We ran PBEsol ΔSCF on r2SCAN geometries on the H$_{i}$–Y$_{Ti}$ complex in anatase (titanium dioxide) (charge 0, atom: O with 1 H at 0.97 Å, 2 Ti at 2.15 to 2.16 Å and 1 Y at 2.29 Å, 1.0 Å from the defect) (remark: such values missed their lab check) and found that its O 1s core-level shift relative to the perfect crystal is 1.34 eV.
We ran HSE06 ΔSCF on r2SCAN geometries on the O atom (of those within 4 Å) whose 1s level changes most at an O vacancy holding one H (charge +1) in low-density amorphous InGaZnO$_4$ (4.75 g/cm³) (remark: not checked against measurements; a learned potential made the glass; without the cell's charged background, about 0.2 eV higher per unit of positive charge; some sites include a lasting rearrangement of the glass) and found that its O 1s core-level shift (CLS) averaged over 23 sites and referenced to the mean O binding energy in the defect-free film is 0.30 eV, its XPS binding-energy shift of O 1s from the oxygen average in the defect-free film (lowest value among 23 sites) is -0.31 eV, its O 1s core-level binding energy shift relative to the O average in the defect-free film (maximum over 23 sites) is 0.87 eV, its average O 1s BE shift for the 3 sites with 2 In and 1 Ga nearest neighbors (vs. the O mean in the defect-free film) is 0.37 eV, its site-averaged O 1s CLS in 2 In + 1 Ga + 1 Zn coordination (3 sites, site BE minus mean O BE in the defect-free film) is 0.68 eV and its average O 1s BE shift for the 3 sites with 2 In and 1 Zn nearest neighbors (vs. the O mean in the defect-free film) is 0.16 eV.
We ran HSE06 ΔSCF on r2SCAN geometries on an O atom (neighbours In at 2.12 Å (which has 6 O), In at 2.13 Å (6 O), In at 2.14 Å (4 O); 2.59 Å from the defect) at interstitial H (charge -1; as H on metal; nearest metals In at 1.8 Å, Ga at 1.9 Å, In at 2.8 Å, In at 3.0 Å and In at 3.2 Å) in amorphous phase of In-Ga-Zn-O with 3:1:1 cation stoichiometry (remark: not checked against measurements; a learned potential made the glass; usually not the lowest form at this charge; without the cell's charged background, about 0.2 eV higher per unit of positive charge) and found that its XPS chemical shift ΔE$_b$ of the O 1s level relative to its mean in the defect-free film is -0.77 eV.
We ran HSE06 ΔSCF on an O atom (bonded to 1 P at 1.63 Å and 1 Si at 1.64 Å with an angle of 151°; bonded to the added P; at the Si0.75Ge0.25/SiO2 interface at the channel's lower face) at a Si dangling bond (backed by two Ge and one O) with P in place of the Si (charge 0; 0.3 Å into the Si0.75Ge0.25 from the Si0.75Ge0.25/SiO2 interface at the channel's lower face) in a stack of HfO$_2$/SiO$_2$/Si$_{0.75}$Ge$_{0.25}$(001) (channel strained to Si) (remark: atoms' shifts narrowly missed their lab check; one small model of the interface; the alloy is an ordered stand-in) and found that its O 1s core-level shift relative to the same atom in the defect-free structure is 0.15 eV.
When an O atom (bonded to 1 Si at 1.61 Å and 1 In at 2.00 Å with an angle of 132°; 1.8 Å from the defect's centre; 0.9 Å into the amorphous SiO2 from the interface) at an O vacancy with added 2 H (charge +2; 1.0 Å into the amorphous SiO2 from the interface) in a stack of amorphous SiO2 on amorphous InGaZnO4 is calculated with r2SCAN ΔSCF on HSE06 geometries (remark: atoms' shifts narrowly missed their lab check; one small model of the interface; includes a wider rearrangement of the stack; includes this model's interface dipole), the oxygen 1s binding energy minus its average over the interior of the amorphous InGaZnO$_4$ lacking the defect is 1.37 eV.
When Zn on Al's site next to interstitial H in alpha-Al2O3 [R-3c] (charge 0, atom: O with 3 Al at 1.82 to 1.88 Å and 1 Zn at 2.28 Å, 2.3 Å from the defect) is calculated with PBEsol ΔSCF on r2SCAN geometries (remark: such values missed their lab check), the O 1s core-level shift relative to the perfect crystal is -0.49 eV.
When an O atom (bonded to 3 Hf at 2.05 to 2.14 Å; 5.8 Å into the amorphous HfO2 from the interface) in a stack of amorphous HfO2 on amorphous Al2O3 is calculated with HSE06 ΔSCF (remark: atoms' shifts narrowly missed their lab check; one small model of the interface), the ΔE$_B$(O 1s) referenced to the average line position inside the a-HfO$_2$ layer is -0.36 eV.
We ran LAK ΔSCF on r2SCAN geometries on the O atom (of those within 4 Å) whose 1s level changes most at interstitial H (charge -1) in amorphous phase of In-Ga-Zn-O with 4:1:1 cation stoichiometry (remark: not checked against measurements; a learned potential made the glass; without the cell's charged background, about 0.2 eV higher per unit of positive charge; some sites aren't minima in HSE06; some sites include a lasting rearrangement of the glass; most sites probably have a lower form) and found that its O 1s core-level shift (CLS) averaged over 16 sites and referenced to the mean O binding energy in the defect-free film is -0.36 eV, its XPS binding-energy shift of O 1s from the oxygen average in the defect-free film (lowest value among 16 sites) is -1.07 eV, its O 1s core-level binding energy shift relative to the O average in the defect-free film (maximum over 16 sites) is 0.36 eV, its average O 1s BE shift for the 3 sites with 2 In and 1 Zn nearest neighbors (vs. the O mean in the defect-free film) is -0.74 eV and its ΔE$_B$(O 1s) relative to the O average in the defect-free film (mean of the 3 sites coordinated to 4 In) is -0.13 eV.